{"formula": "Ga2In2SbAs3", "sg": "Pm", "xc": "PBEsol", "lowest zone-centre optic mode frequency (negative when imaginary) [cm^-1]": 37.61}